8-formula-unit perovskite BaZrO₃ cell containing 1 Mg in place of Zr and 1 vacant O site, lowest arrangement found, stress-free, space group P4mm, pseudocubic axes a ≤ b ≤ c
functional: PBEsol on r2SCAN+rVV10 geometries
remark: not checked against measurements; its symmetry isn't settled
mean Born effective charge of Mg along a: 2.60 e
mean Born effective charge of Mg along b: 2.60 e
mean Born effective charge of Mg along c: 1.80 e
mean Born effective charge of O along a: -2.82 e
mean Born effective charge of O along b: -2.82 e
mean Born effective charge of O along c: -2.78 e

gas-phase protolysis Pt(MeCp)(CH3)(OH)2 + H2O → Pt(MeCp)(OH)3 + CH4
functional: transition-state theory with Eckart tunneling on ωB97M-V//ωB97X-D3(BJ)
remark: this method missed its lab check on rates
log10 of the reaction probability per collision (100 °C, high-pressure limit): -33.1
log10 of the reaction probability per collision (200 °C, high-pressure limit): -27.2
log10 of the reaction probability per collision (300 °C, high-pressure limit): -23.3
log10 of the reaction probability per collision (400 °C, high-pressure limit): -20.6